DFT results

| crystal | symmetry | system | method | remark | maximum zone-center phonon frequency (no LO-TO splitting) [cm-1] |
|---|---|---|---|---|---|
| orthorhombic CuRuZr4 | Cmmm | -0.5% biaxial strain parallel to (100) | GGA-PBEsol | without LO-TO splitting | 230 |
| orthorhombic Pb4GaZn3Mn4 | Amm2 | - | PET-OMat-S (machine-learned potential) | not the ground state; without LO-TO splitting | 219 |
| VB | Pnma | on the lattice of MnB | r²SCAN | without LO-TO splitting | 822 |
| Mg2GeSe4 | Fd-3m | - | GGA-PBEsol | without LO-TO splitting | 307 |
| rhombohedral NiBaF6 | R-3m | ε = +2% along [1-100], all other strain components zero | GGA-PBEsol | without LO-TO splitting | 613 |
| rhombohedral CsClF6 | R-3 | - | vdW-DF3-opt1 | without LO-TO splitting | 577 |
| trigonal Al3NPAs | P3m1 | - | GGA-PBEsol | without LO-TO splitting | 669 |
| cubic CoNi | Pm-3m | - | GGA-PBEsol | without LO-TO splitting | 252 |
| trigonal WTiS2Se2 | P-3m1 | P = 6 GPa | rev-vdW-DF2 | without LO-TO splitting | 382 |
| tetragonal GaGe2Sb | I-42d | - | PET-OMat-S (machine-learned potential) | without LO-TO splitting | 253 |
| hexagonal TaGe2 | P6_222 | [0001]–[1-100] shear strain: +1.5% | HSE | without LO-TO splitting | 256 |
| Ni2PtAg3Bi6 | R-3 | +1% biaxial strain in the (0001) plane | PET-OMAD-S (machine-learned potential) | without LO-TO splitting | 178 |